Crystal	Case	Functional	Remark	Stable charge across the gap of amorphous InGaZn4O7 [e]
missing O atom with F added, near the boundary of amorphous HfO₂ on amorphous InGaZn₄O₇	1.0 Å into the a-HfO₂ from interface 1	r²SCAN	one site in one model; shallow levels aren't counted	1